Calculated properties

SrWON2 (space group P1, #1), Ce at the Sr position (Ce_{Sr}), site 1a at 0.74 0.77 0.75, in equilibrium with the phases into which the crystal would decompose
functional: r²SCAN with HSE06 band edges
remark: further charges may be stable
formation energy with Fermi level at valence band top (charge +2): -2.17 eV
formation energy with Fermi level at valence band top (charge +1): -1.21 eV

Mg8B5N10I (space group Imma, #74), self-localized electron
functional: r2SCAN
remark: no self-trapped carrier was found
trapping energy: 0.00 eV